Computed values

According to PBEsol, TaMoC2 [P4/mmm] (on the lattice of TaNbC2) has an elastic stiffness constant C13 of 120.3 GPa, an elastic stiffness constant C33 of 655.9 GPa, an elastic stiffness constant C44 of 157.6 GPa, a polycrystalline Poisson's ratio ν (Hill average) of 0.235, a speed of sound (longitudinal, polycrystalline) of 6.974 km s⁻¹ and a shear sound speed (polycrystalline) of 4.105 km s⁻¹.